Computed values

Formula, Space group, Theory, Calculated band gap Eg [eV]
MgAlGaSnAs4, "I-4, No. 82", r2SCAN+D3(BJ), 1.31
WTaC2, "Pmm2, No. 25", HISS, 0.00